Calculated properties

crystal	space group	system	functional	result
AgCu2InBi2	P-4m2	-	r²SCAN-L	DOS near E_F (about ±0.4 eV) 0.382 states/eV per atom
orthorhombic AsBiGaIn	#25	1 + 1 superlattice	r²SCAN	DOS near E_F (about ±0.4 eV) 0.082 states/eV per atom
VB	Pnma	-	WC	DOS near E_F (about ±0.4 eV) 0.309 states/eV per atom
tetragonal Co3Ga4Mn	#123	-	MS2	DOS near E_F (about ±0.4 eV) 0.389 states/eV per atom; spin polarisation of the electronic states near the Fermi level -0.44 %; highest spin moment of any atom 2.360 μB
tetragonal TaTiW2	#123	1 + 1 superlattice	HSE06	DOS near E_F (about ±0.4 eV) 0.963 states/eV per atom
tetragonal Au4FeNi2Ru	#99	1 + 1 superlattice	PBEsol	DOS near E_F (about ±0.4 eV) 0.940 states/eV per atom; spin polarisation of the electronic states near the Fermi level -25.97 %; highest spin moment of any atom 2.752 μB
Ta2Mo2CoIrRh2	Pmmm	2 + 2 superlattice	v2-sregTM	DOS near E_F (about ±0.4 eV) 0.836 states/eV per atom
trigonal Au3CuIn	#156	-	LDA	DOS near E_F (about ±0.4 eV) 0.347 states/eV per atom
C15 NbCo2	Fd-3m	-	HSE06	DOS near E_F (about ±0.4 eV) 0.842 states/eV per atom
tetragonal Co2CuSn	#123	-	BLYP	DOS near E_F (about ±0.4 eV) 1.124 states/eV per atom; spin polarisation of the electronic states near the Fermi level -53.68 %; highest spin moment of any atom 0.614 μB
monoclinic AsCrMnP	#4	2 + 2 superlattice	r²SCAN	DOS near E_F (about ±0.4 eV) 0.428 states/eV per atom; spin polarisation of the electronic states near the Fermi level -44.72 %; highest spin moment of any atom 2.558 μB
hexagonal Ag2Ba	#191	-	AM05	DOS near E_F (about ±0.4 eV) 0.443 states/eV per atom